{"compound": "amorphous Al2O3 with 7.2 OH groups/nm²", "system": "Cl atom (bonded to Hf, and to Al of the surface) of intact adsorbed HfCl4, at a coverage of 0.90/nm²", "method": "HSE06 ΔSCF on r2SCAN+rVV10 geometries", "remark": "not checked against measurements; one small patch, and a learned potential made the glass; the surface is metastable, as it has a lower form; a bond of the surface opens", "Cl 2p3/2 binding energy shift relative to Cl bonded to Hf in gas-phase HfCl4 [eV]": -2.39}
{"compound": "bare Ru(0001)", "system": "Cl atom (in Cl2MoO; bonded to Mo) of the adsorbed product of the step MoO2Cl2 → MoOCl2* + O*, coverage 0.99 per nm²", "method": "PBEsol ΔSCF on r2SCAN+rVV10 geometries", "remark": "not checked against measurements; the product may have lower forms", "ΔEB(Cl 2p3/2) relative to Mo-bonded Cl in MoO2Cl2 gas with the surface's pre-adsorption work function added [eV]": -3.29}
{"compound": "dehydrated amorphous SiO2 with strained, exposed Si sites and 1.4 free OH/nm²", "system": "Cl atom (bonded to Si of the surface) of reacted Si2Cl6 (split into Cl5Si2 (on O) and Cl (on Si)), at a coverage of 0.69/nm²", "method": "r2SCAN ΔSCF on r2SCAN+rVV10 geometries", "remark": "not checked against measurements; one small patch, and a learned potential made the glass; the surface is metastable, as it has a lower form; other products may be lower", "Cl 2p3/2 binding energy shift relative to Cl bonded to Si in gas-phase Si2Cl6 [eV]": -0.54, "Cl 2p3/2 XPS shift due to initial-state effects, relative to Si-bound Cl in Si2Cl6 vapor [eV]": -0.13, "Cl 2p3/2 BE shift due to final-state effects, referenced to Cl bound to Si in Si2Cl6 vapor [eV]": -0.41}
{"compound": "dimerized Si(100) (2×1) with a monolayer of F, one on each dimer atom", "system": "Cl atom (bonded to Si of the surface) of reacted SiHCl3 (split into Cl2FHSi (with F from the slab, with no bond to the surface) and Cl (on Si)), at a coverage of 0.85/nm²", "method": "r2SCAN ΔSCF on r2SCAN+rVV10 geometries", "remark": "not checked against measurements; other products may be lower", "Cl 2p3/2 binding energy shift relative to Cl bonded to Si in gas-phase SiHCl3 [eV]": -1.51, "Cl 2p3/2 XPS shift due to initial-state effects, relative to Si-bound Cl in SiHCl3 vapor [eV]": 0.63, "Cl 2p3/2 BE shift due to final-state effects, referenced to Cl bound to Si in SiHCl3 vapor [eV]": -2.14}
{"compound": "(111) surface of iridium with 25% of its fcc hollows occupied by oxygen in a 2×2 superstructure", "system": "Cl atom (in Cl3Si; bonded to Si; one of 2 alike) of reacted SiCl4 (split into Cl3Si (on Ir and O) and Cl (on Ir)), at a coverage of 0.98/nm²", "method": "RPBE ΔSCF on r2SCAN+rVV10 geometries", "remark": "not checked against measurements; other products may be lower", "ΔEB(Cl 2p3/2) relative to Si-bonded Cl in SiCl4 gas with the surface's pre-adsorption work function added [eV]": -1.73}
{"compound": "bare Mo(110)", "system": "Cl atom (bonded to Mo, and to 2 Mo of the surface) of intact adsorbed MoO2Cl2, coverage 0.89 per nm²", "method": "r2SCAN ΔSCF on r2SCAN+rVV10 geometries", "remark": "not checked against measurements; partly dissociated, with a bond stretched by over 18%; at best metastable, as a reacted form is lower", "ΔEB(Cl 2p3/2) relative to Mo-bonded Cl in MoO2Cl2 gas with the surface's pre-adsorption work function added [eV]": -3.02, "initial-state component of the Cl 2p3/2 binding energy shift with respect to Cl bound to Mo in gaseous MoO2Cl2, vacuum-referenced by adding the adsorbate-free surface's work function [eV]": -0.27, "screening term in ΔEB(Cl 2p3/2) relative to Mo-bound Cl in MoO2Cl2(g), with the adsorbate-free work function φ added to the Fermi-referenced EB [eV]": -2.75}
{"compound": "hydroxylated monoclinic HfO2(001), with 7.6 bridging OH per nm²", "system": "Cl atom (bonded to Hf of the surface; accepting an H bond from O) of reacted SiMe3Cl (split into C3H9Si (on O) and Cl (on Hf)), coverage 0.95 per nm²", "method": "r2SCAN ΔSCF on r2SCAN+rVV10 geometries", "remark": "not checked against measurements; other products may be lower", "Cl 2p3/2 binding energy shift relative to Cl bonded to Si in gas-phase trimethylchlorosilane [eV]": -2.51, "initial-state part of the Cl 2p3/2 shift (relative to Cl bonded to Si in gaseous SiMe3Cl) [eV]": -0.99, "final-state (screening) part of the Cl 2p3/2 shift (relative to Cl bonded to Si in gaseous SiMe3Cl) [eV]": -1.52}
{"compound": "clean RuAl(110)", "system": "Cl atom (bonded to Al and 2 Ru of the surface) of reacted WOCl4 (split into Cl3OW (on Al and Ru) and Cl (on Al and Ru)), at a coverage of 1.00/nm²", "method": "r2SCAN ΔSCF on r2SCAN+rVV10 geometries", "remark": "not checked against measurements; other products may be lower", "ΔEB(Cl 2p3/2) relative to W-bonded Cl in WOCl4 gas with the surface's pre-adsorption work function added [eV]": -2.64, "initial-state component of the Cl 2p3/2 binding energy shift with respect to Cl bound to W in gaseous WOCl4, vacuum-referenced by adding the adsorbate-free surface's work function [eV]": -0.02, "screening term in ΔEB(Cl 2p3/2) relative to W-bound Cl in WOCl4(g), with the adsorbate-free work function φ added to the Fermi-referenced EB [eV]": -2.62}